Calculated properties

Q: What does HSE06 give for Sn_In + H near the interface of amorphous HfO2 on amorphous In2O3 (0.3 Å into the amorphous In2O3 from interface 1) (remark: one site in one model; this method missed its lab check)?
A: The isotropic Sn-119 hyperfine coupling of the atom with the most spin (charge state +1) is -11494.7 MHz.

Q: What does HSE06 give for Sn on Ga's site with added H near the interface of amorphous Al2O3 on amorphous InGa3Zn2O8 (0.7 Å into the amorphous InGa3Zn2O8 from interface 1) (remark: one site in one model; this method missed its lab check)?
A: The isotropic Sn-119 hyperfine coupling of the atom with the most spin (charge state +1) is -12174.6 MHz.